Simulation summary

Compound; Space group; System; Method; Remark; Result
trigonal PbZn3SSe3; P3m1, #156; fixed CdZn3SSe3 cell; r²SCAN; without LO-TO splitting; highest optical phonon frequency at Γ 330 1/cm
Sn2PtS6; P-3m1; -; rVV10; -; bulk modulus K 42 GPa
Al4P2AsSb; R3m; -; LDA; -; volume 23 A^3/atom
trigonal MgCd2ZnSe4; P3m1, #156; -; PBEsol; -; bulk modulus K 53 GPa
defect chalcopyrite manganese gallium sulfide; -; -; M05-2X; -; net spin moment 0.7 μB/atom
YScCTe; P63mc; -; PET-MAD-S 1.6 (machine-learned potential); without LO-TO splitting; highest optical phonon frequency at Γ 493 1/cm
tetragonal Ti2Mg; I4/mmm, #139; -; HSE06; -; volume 19 A^3/atom
monoclinic Rb2HfCl2Br4; C2/m, #12; -; r²SCAN; -; heat of formation -2.1 eV/atom
La3Tl2Ga; P-3m1; -; SOGGA11; doubtful: the cell isn't fully relaxed; electronic density of states near the Fermi level (within about 0.4 eV) 0.829 states/eV per atom
rhombohedral RbZn2BO3Cl2; R32, #155; -; PBEsol; -; volume 21 A^3/atom
monoclinic Cd2Hg2SeS2Te; Pm, #6; ε_[010] = +2%, uniaxial; PBEsol; -; volume 28 A^3/atom
Mg5ZnTeS2Se3; P1; -; r²SCAN; -; "hole effective mass (harmonic mean over directions) 0.700 mₑ; maximum phonon frequency at Γ (simulation cell) 325.6 1/cm; ΔH_mix relative to Mg5ZnS3Se3 (R3) and Mg5ZnTe3Se3 (R3) 1.822 meV atom⁻¹"
rhombohedral NaSr2InI6; R3, #146; -; r²SCAN; -; volume 45 A^3/atom
monoclinic Be2Si2PSb3; C2, #5; -; HSE06; -; volume 22 A^3/atom
LaMn2AlGaC; P4mm; -; PBEsol; -; "electronic density of states near the Fermi level (within about 0.4 eV) 0.597 states/eV per atom; spin polarization near EF -19.64 %; maximum phonon frequency at Γ (simulation cell) 633.4 1/cm; largest local spin magnetic moment μ_spin 0.860 Bohr magnetons; ΔH_mix relative to LaMn2Al2C (P4/mmm) and LaMn2Ga2C (P4/mmm) -1.053 meV atom⁻¹"
Ir7Cd; Fm-3m; -; PBEsol; without LO-TO splitting; highest optical phonon frequency at Γ 236 1/cm